Relaxed structures from a DFT study of interstitial Li at the perfect basal screw dislocation in GaN (P63mc)

They can include metastable forms and reference structures, such as a clean host or a free molecule. Learned potentials proposed many of the starting structures, and made any amorphous part.

The defect in the dipole's cell (Ga288LiN288, charge -1), relaxed in r2SCAN:
577
Lattice="16.6421 -15.5336 1.5917 16.5744 15.5336 -1.592 0 0 12.7345" pbc="T T T"
N 23.27 7.449 -0.712
Ga 10.373 8.059 -0.591
N 21.436 4.875 -0.452
N 12.215 7.435 -0.458
Ga 21.435 8.096 -0.537
N 21.437 10.05 -0.502
Ga 12.22 5.49 -0.416
Ga 17.738 5.509 -0.354
N 17.736 7.46 -0.422
Ga 15.897 8.091 -0.398
N 15.903 10.04 -0.382
Ga 12.221 10.656 -0.447
Ga 17.739 10.683 -0.391
N 15.901 4.865 -0.329
N 17.741 12.633 -0.307
Ga 15.902 13.267 -0.265
N 12.2 2.258 -0.2
N 17.726 2.277 -0.197
Ga 15.894 2.914 -0.18
Ga 17.774 0.33 0.044
N 15.937 -0.315 0.097
N 21.498 -0.327 0.118
Ga 12.234 0.314 0.159
N 3.863 2.277 0.22
Ga 29.758 2.914 0.23
Ga 15.933 -2.266 0.274
N 12.242 -2.92 0.372
Ga 21.491 -2.28 0.404
N 10.425 -0.325 0.364
Ga 23.314 0.338 0.397
N 26.046 2.237 0.405
Ga 10.412 -2.269 0.519
N 10.404 -5.498 0.641
Ga 7.608 2.902 0.571
N 7.611 4.849 0.627
Ga 26.058 5.491 0.62
Ga 23.312 -4.887 0.722
N 23.294 -2.956 0.766
Ga 6.702 -4.846 0.925
N 24.224 4.858 0.933
Ga 24.204 8.092 0.856
N 27.032 -5.536 1.008
N 6.69 -2.89 0.958
Ga 24.242 2.904 0.951
Ga 9.443 5.479 0.98
N 9.434 7.426 0.983
Ga 20.501 5.513 1.137
N 20.498 7.465 1.064
Ga 13.134 8.082 1.143
Ga 20.505 10.685 1.106
Ga 4.855 -2.269 1.176
Ga 27.055 -2.289 1.166
N 9.392 2.244 1.241
N 13.142 4.855 1.198
N 18.66 4.876 1.241
Ga 14.976 5.502 1.249
N 14.974 7.451 1.193
Ga 18.66 8.098 1.163
N 13.143 10.028 1.152
N 18.665 10.049 1.189
Ga 14.976 10.676 1.213
N 28.886 -2.935 1.265
Ga 6.644 0.351 1.322
N 20.466 2.275 1.294
N 14.984 12.624 1.312
Ga 18.662 13.271 1.292
N 27.113 -0.352 1.406
N 4.84 -0.317 1.4
N 14.959 2.269 1.422
Ga 13.129 2.909 1.381
Ga 18.645 2.923 1.373
N 32.555 -0.317 1.506
Ga 1.16 0.332 1.508
Ga 28.893 0.317 1.506
Ga 20.511 0.336 1.639
N 18.682 -0.314 1.666
Ga 14.986 0.321 1.663
N 15.021 -13.259 1.752
Ga 18.681 -12.61 1.767
N 13.165 -0.325 1.761
N 28.837 2.269 1.816
N 18.697 -10.661 1.921
Ga 15.018 -10.029 1.93
N 15.003 -2.912 1.878
Ga 13.168 -2.274 1.935
Ga 18.693 -2.265 1.878
Ga 9.444 0.316 1.95
Ga 4.795 2.928 1.852
N 13.186 -10.669 1.997
Ga 20.534 -10.022 2.01
N 15.011 -8.079 1.992
Ga 18.696 -7.438 2.01
N 18.697 -5.49 1.99
Ga 15.009 -4.86 1.98
N 20.526 -2.902 1.991
N 6.59 2.242 2.036
Ga 27 2.905 1.979
N 20.533 -8.077 2.106
Ga 13.169 -7.448 2.057
N 13.171 -5.499 2.064
Ga 20.539 -4.852 2.072
N 9.467 -8.085 2.225
Ga 9.473 -4.854 2.245
N 9.462 -2.903 2.153
N 24.33 -0.329 2.178
N 27.001 4.859 2.177
Ga 6.663 5.489 2.211
Ga 24.24 -7.461 2.337
N 24.251 -5.515 2.331
Ga 24.258 -2.257 2.345
N 7.636 -5.485 2.493
Ga 7.641 -2.255 2.539
Ga 23.268 5.511 2.521
N 23.265 7.464 2.464
Ga 26.086 -4.871 2.574
N 23.189 2.252 2.638
N 10.385 4.844 2.609
Ga 10.365 8.08 2.588
Ga 21.429 8.102 2.64
N 26.081 -2.929 2.699
N 21.423 4.89 2.729
N 12.206 7.444 2.726
N 21.436 10.055 2.679
Ga 12.207 10.67 2.735
N 3.924 -2.897 2.768
N 7.689 -0.312 2.757
Ga 10.375 2.902 2.832
Ga 21.393 2.935 2.849
Ga 12.216 5.496 2.768
Ga 17.729 5.514 2.824
N 17.733 7.464 2.76
Ga 15.894 8.094 2.785
N 15.901 10.043 2.801
Ga 17.738 10.685 2.791
Ga 29.787 -2.271 2.883
N 15.893 4.868 2.852
N 17.738 12.635 2.875
Ga 15.899 13.27 2.918
Ga 3.906 0.343 3.044
Ga 26.053 0.309 2.954
N 12.201 2.259 2.985
N 17.699 2.279 2.978
Ga 15.874 2.919 2.999
N 2.086 -0.313 3.072
N 29.809 -0.325 3.082
Ga 31.622 0.325 3.117
Ga 17.706 0.331 3.208
N 17.766 -13.255 3.341
N 15.889 -0.322 3.27
N 21.417 -0.314 3.294
Ga 12.237 0.314 3.343
Ga 15.933 -12.615 3.358
N 3.864 2.278 3.406
Ga 29.749 2.914 3.416
N 15.941 -10.666 3.511
Ga 17.775 -10.024 3.519
N 17.755 -2.911 3.47
Ga 15.921 -2.27 3.454
N 10.427 -0.324 3.548
Ga 23.214 0.385 3.47
N 21.463 -10.656 3.604
Ga 12.256 -10.033 3.61
N 17.771 -8.076 3.595
Ga 15.931 -7.443 3.584
N 15.93 -5.494 3.576
Ga 17.769 -4.857 3.569
N 12.244 -2.918 3.555
Ga 21.455 -2.268 3.591
N 26.002 2.264 3.555
N 12.243 -8.08 3.658
Ga 21.467 -7.444 3.711
N 21.471 -5.498 3.68
Ga 12.245 -4.865 3.661
Ga 10.413 -2.268 3.703
Ga 10.402 -7.444 3.8
N 10.405 -5.492 3.824
Ga 7.609 2.903 3.756
N 7.611 4.85 3.811
Ga 26.057 5.509 3.797
N 23.302 -8.095 3.905
Ga 23.307 -4.843 3.889
N 23.282 -2.895 3.904
Ga 24.202 8.097 4.039
Ga 6.701 -4.843 4.108
N 6.691 -2.888 4.142
Ga 24.203 2.966 4.087
N 24.221 4.907 4.092
N 27.013 -5.506 4.181
Ga 9.441 5.488 4.16
N 9.427 7.437 4.16
N 20.492 7.481 4.243
Ga 27.013 -2.26 4.334
Ga 20.481 5.534 4.313
Ga 13.132 8.088 4.324
Ga 18.654 8.104 4.345
N 13.139 10.035 4.327
Ga 20.503 10.687 4.289
N 28.851 -2.918 4.442
Ga 4.856 -2.267 4.36
N 9.392 2.245 4.426
N 13.141 4.857 4.381
N 18.644 4.886 4.42
Ga 14.975 5.505 4.435
N 14.972 7.455 4.376
N 18.663 10.054 4.372
Ga 14.973 10.68 4.394
N 27.027 -0.318 4.538
Ga 6.647 0.352 4.506
N 20.418 2.288 4.463
Ga 18.608 2.935 4.55
N 14.975 12.628 4.491
Ga 18.661 13.273 4.473
N 4.843 -0.316 4.584
N 14.96 2.27 4.612
Ga 13.129 2.91 4.567
N 32.549 -0.315 4.686
Ga 1.155 0.333 4.69
Ga 28.838 0.319 4.674
N 18.572 -0.326 4.817
Ga 20.37 0.341 4.764
N 15.012 -13.258 4.937
Ga 14.985 0.321 4.857
Ga 18.683 -12.608 4.954
N 13.164 -0.324 4.95
N 28.805 2.271 4.993
Ga 4.797 2.93 5.036
N 18.699 -10.658 5.107
Ga 15.016 -10.03 5.116
N 15.002 -2.911 5.066
Ga 13.167 -2.273 5.121
Ga 18.674 -2.27 5.055
Ga 9.446 0.317 5.135
Ga 26.965 2.905 5.149
N 13.183 -10.67 5.182
Ga 20.536 -10.016 5.195
N 15.009 -8.079 5.177
Ga 13.168 -7.447 5.243
Ga 18.692 -7.441 5.195
N 13.17 -5.498 5.249
N 18.689 -5.496 5.174
Ga 15.008 -4.86 5.166
Ga 20.531 -4.864 5.249
N 20.502 -2.931 5.159
N 24.274 -0.292 5.229
N 6.591 2.243 5.22
N 20.535 -8.07 5.291
N 9.464 -2.901 5.338
N 9.469 -8.071 5.406
Ga 9.474 -4.852 5.429
N 26.988 4.858 5.355
Ga 6.664 5.495 5.393
Ga 24.234 -7.437 5.519
N 24.238 -5.483 5.508
Ga 24.229 -2.218 5.512
N 23.261 7.474 5.647
N 7.635 -5.481 5.676
Ga 7.642 -2.255 5.724
N 23.156 2.4 5.691
Ga 23.258 5.52 5.699
Ga 26.076 -4.845 5.756
N 10.385 4.847 5.789
Ga 10.366 8.078 5.763
Ga 21.425 8.107 5.824
N 26.058 -2.898 5.88
N 7.691 -0.312 5.942
N 21.4 4.929 5.906
N 12.208 7.443 5.907
N 17.734 7.467 5.945
N 21.434 10.058 5.863
Ga 12.208 10.674 5.915
N 3.923 -2.895 5.951
Ga 10.375 2.905 6.015
Ga 21.351 2.986 5.996
N 15.895 4.868 6.036
Ga 12.217 5.496 5.952
Ga 17.73 5.517 6.013
Ga 15.894 8.096 5.968
N 15.901 10.045 5.981
Ga 17.737 10.687 5.974
Ga 29.775 -2.265 6.057
Ga 25.991 0.327 6.134
N 17.738 12.637 6.056
Ga 15.898 13.271 6.095
N 29.785 -0.319 6.241
Ga 3.906 0.343 6.226
N 12.202 2.26 6.171
N 17.708 2.28 6.177
Ga 15.88 2.918 6.191
N 21.207 -0.363 6.329
N 2.086 -0.312 6.252
Ga 31.606 0.326 6.29
Ga 22.971 0.504 6.346
Ga 17.718 0.329 6.416
N 17.762 -13.254 6.524
Ga 15.928 -12.616 6.542
N 15.896 -0.319 6.469
Ga 12.239 0.315 6.532
Ga 15.92 -2.268 6.642
N 3.864 2.278 6.588
Ga 29.73 2.911 6.594
N 15.939 -10.666 6.696
Ga 17.773 -10.024 6.705
N 12.245 -2.917 6.742
N 17.755 -2.905 6.663
Ga 21.434 -2.256 6.743
N 10.429 -0.324 6.735
N 25.968 2.264 6.733
N 21.465 -10.654 6.787
Ga 12.247 -10.036 6.793
N 12.24 -8.082 6.841
N 17.77 -8.076 6.782
Ga 15.93 -7.442 6.769
N 15.93 -5.493 6.762
Ga 12.245 -4.864 6.847
Ga 17.769 -4.854 6.755
Ga 21.47 -7.432 6.897
N 21.475 -5.481 6.867
Ga 10.413 -2.269 6.889
Ga 7.609 2.904 6.937
Ga 10.4 -7.441 6.987
N 10.405 -5.489 7.01
N 7.611 4.851 6.992
Ga 26.048 5.503 6.981
N 23.303 -8.088 7.084
Ga 23.309 -4.807 7.077
N 23.289 -2.837 7.109
Ga 24.171 2.964 7.231
Ga 24.199 8.086 7.229
N 27.018 -5.512 7.346
Ga 6.701 -4.845 7.293
N 6.691 -2.888 7.326
N 24.211 4.91 7.265
Ga 9.441 5.487 7.342
N 9.429 7.437 7.341
N 20.494 7.489 7.433
Ga 4.856 -2.268 7.544
Ga 27.013 -2.252 7.52
Ga 20.486 5.544 7.51
Ga 13.135 8.084 7.505
Ga 18.655 8.107 7.532
N 13.144 10.03 7.505
Ga 20.504 10.684 7.475
N 28.857 -2.914 7.62
N 9.392 2.245 7.608
N 13.145 4.854 7.563
N 18.653 4.884 7.606
Ga 14.979 5.503 7.62
N 14.976 7.453 7.56
N 18.661 10.056 7.556
Ga 14.977 10.679 7.577
N 27.014 -0.311 7.708
Ga 6.646 0.352 7.69
N 20.463 2.294 7.655
Ga 18.638 2.93 7.742
N 14.985 12.626 7.672
Ga 18.66 13.271 7.656
N 4.842 -0.317 7.767
Ga 28.83 0.319 7.845
N 14.965 2.271 7.803
Ga 13.133 2.909 7.753
N 32.546 -0.314 7.856
Ga 1.153 0.333 7.868
N 18.634 -0.314 8.033
Ga 20.455 0.332 7.96
N 14.998 -13.258 8.116
Ga 18.683 -12.608 8.136
N 13.171 -0.323 8.139
Ga 14.995 0.322 8.053
Ga 18.679 -2.261 8.244
N 28.795 2.269 8.174
Ga 4.796 2.929 8.219
N 18.7 -10.658 8.29
Ga 15.009 -10.031 8.299
N 15.005 -2.909 8.256
N 20.512 -2.905 8.349
Ga 13.169 -2.272 8.308
Ga 9.445 0.316 8.319
Ga 26.943 2.885 8.342
N 13.175 -10.672 8.364
Ga 20.535 -10.015 8.377
N 15.007 -8.08 8.362
Ga 13.165 -7.45 8.428
Ga 18.694 -7.436 8.379
N 13.171 -5.499 8.434
N 18.694 -5.488 8.359
Ga 15.008 -4.859 8.352
Ga 20.535 -4.852 8.436
N 6.591 2.242 8.402
N 20.535 -8.068 8.471
N 9.462 -2.904 8.522
N 26.977 4.845 8.539
N 9.467 -8.075 8.59
Ga 9.471 -4.856 8.615
Ga 23.138 0.582 8.61
Ga 6.663 5.491 8.574
Ga 24.235 -7.436 8.698
N 24.244 -5.48 8.69
Ga 24.315 -2.289 8.779
N 23.269 7.446 8.84
N 7.633 -5.488 8.862
Ga 26.104 -4.887 8.942
Ga 7.641 -2.256 8.908
Ga 23.28 5.474 8.908
N 23.237 2.476 8.958
N 10.386 4.846 8.972
Ga 10.375 8.057 8.95
Ga 21.435 8.094 9.015
N 21.436 10.05 9.048
N 26.133 -2.968 9.076
N 3.923 -2.897 9.135
N 7.69 -0.312 9.126
N 21.411 4.922 9.094
Ga 12.221 5.49 9.135
N 12.217 7.435 9.09
N 17.737 7.463 9.131
Ga 12.225 10.658 9.1
Ga 29.786 -2.269 9.236
N 24.512 -0.485 9.159
Ga 10.375 2.903 9.197
Ga 21.397 2.978 9.202
N 15.902 4.866 9.222
Ga 17.739 5.512 9.2
Ga 15.897 8.092 9.153
N 15.901 10.042 9.165
Ga 17.738 10.686 9.159
N 17.739 12.635 9.241
Ga 15.9 13.269 9.28
N 2.083 -0.312 9.433
N 29.801 -0.32 9.41
Ga 3.904 0.342 9.408
N 12.201 2.259 9.354
N 17.727 2.282 9.366
Ga 15.895 2.916 9.376
Ga 26.138 0.291 9.467
Ga 31.617 0.326 9.465
N 21.491 -0.302 9.584
Ga 17.76 0.334 9.618
N 17.76 -13.255 9.704
Ga 15.924 -12.616 9.719
N 15.928 -0.315 9.66
Ga 12.239 0.315 9.716
Ga 15.93 -2.265 9.83
N 3.863 2.277 9.77
Ga 29.735 2.911 9.77
N 15.938 -10.666 9.876
Ga 17.772 -10.023 9.886
N 15.934 -5.491 9.945
Ga 17.773 -4.848 9.942
N 12.244 -2.919 9.926
N 17.767 -2.898 9.854
Ga 21.461 -2.271 9.923
N 10.429 -0.325 9.918
N 21.464 -10.655 9.969
Ga 12.236 -10.043 9.976
N 12.237 -8.087 10.025
N 17.771 -8.074 9.964
Ga 15.931 -7.441 9.952
Ga 12.243 -4.866 10.03
N 26.037 2.241 9.969
Ga 21.466 -7.438 10.08
N 21.471 -5.489 10.051
Ga 10.412 -2.27 10.072
Ga 7.607 2.902 10.12
Ga 10.396 -7.451 10.173
N 10.404 -5.496 10.194
N 7.611 4.85 10.176
Ga 26.045 5.476 10.177
N 23.303 -8.092 10.264
Ga 23.311 -4.843 10.277
N 23.295 -2.898 10.341
Ga 24.203 8.082 10.41
N 27.037 -5.54 10.538
Ga 6.701 -4.847 10.477
N 6.69 -2.89 10.51
Ga 24.218 2.836 10.529
N 24.223 4.839 10.494
Ga 9.443 5.479 10.528
N 9.436 7.426 10.531
Li 23.354 -0.577 10.64
N 20.499 7.473 10.622
Ga 4.854 -2.269 10.727
Ga 27.058 -2.29 10.711
N 13.146 4.852 10.748
Ga 20.502 5.524 10.702
N 14.978 7.449 10.744
Ga 13.137 8.078 10.692
Ga 18.661 8.1 10.716
N 13.147 10.023 10.698
N 18.664 10.05 10.74
Ga 20.505 10.682 10.658
N 28.895 -2.936 10.808
N 9.39 2.244 10.79
N 20.496 2.293 10.843
N 18.664 4.878 10.794
Ga 14.981 5.5 10.803
Ga 14.98 10.674 10.763
Ga 18.66 13.27 10.842
Ga 6.643 0.351 10.873
Ga 13.135 2.907 10.934
Ga 18.664 2.924 10.93
N 14.993 12.621 10.861
N 27.16 -0.36 10.966
N 4.839 -0.318 10.95
N 32.547 -0.315 11.041
N 14.967 2.27 10.981
Ga 1.155 0.331 11.051
Ga 28.92 0.318 11.055
N 18.729 -0.301 11.217
Ga 15 0.322 11.231
Ga 20.584 0.354 11.159
N 15.004 -13.258 11.296
Ga 18.681 -12.61 11.317
N 13.175 -0.324 11.32
N 15.006 -2.909 11.437
Ga 18.706 -2.253 11.431
N 28.84 2.268 11.369
Ga 4.795 2.927 11.402
N 13.176 -10.672 11.544
N 18.698 -10.66 11.472
Ga 15.01 -10.031 11.479
N 15.008 -8.08 11.543
N 18.7 -5.486 11.542
Ga 15.009 -4.859 11.534
N 20.535 -2.894 11.542
Ga 13.17 -2.273 11.489
Ga 9.442 0.316 11.5
Ga 26.996 2.892 11.541
Ga 20.534 -10.02 11.559
Ga 13.166 -7.451 11.608
Ga 18.696 -7.435 11.562
N 13.172 -5.5 11.616
Ga 20.542 -4.847 11.622
N 6.59 2.242 11.585
N 20.534 -8.075 11.654
N 9.461 -2.905 11.705
N 26.999 4.849 11.733
N 9.466 -8.093 11.777
Ga 9.471 -4.857 11.798
Ga 6.663 5.486 11.76
Ga 24.241 -7.46 11.882
N 24.259 -5.513 11.878
N 7.634 -5.491 12.046
Ga 24.362 -2.358 12.012
Ga 26.118 -4.92 12.128
Ga 7.64 -2.256 12.091
N 24.532 -0.494 12.059
Ga 23.283 5.487 12.081
N 23.231 2.207 12.229
N 10.386 4.842 12.158
N 26.169 -3.002 12.265
N 3.923 -2.898 12.319
N 7.688 -0.313 12.308
Ga 29.796 -2.276 12.43
Ga 10.374 2.901 12.38
Ga 21.438 2.914 12.407
N 2.082 -0.313 12.619
N 29.833 -0.33 12.632
Ga 3.904 0.342 12.593
Ga 26.157 0.26 12.574
Ga 31.638 0.325 12.665
N 17.762 -13.256 12.888
Ga 15.927 -12.616 12.901
N 17.769 -2.9 13.028
N 15.938 -10.666 13.058
Ga 17.773 -10.024 13.068
N 17.773 -8.075 13.146
Ga 15.932 -7.442 13.134
N 15.936 -5.492 13.127
Ga 17.775 -4.85 13.122
N 21.463 -10.658 13.153
Ga 12.251 -10.038 13.161
N 12.241 -8.084 13.209
N 21.466 -5.501 13.234
Ga 12.243 -4.868 13.212
Ga 21.463 -7.447 13.263
Ga 10.399 -7.453 13.352
N 23.302 -8.097 13.452
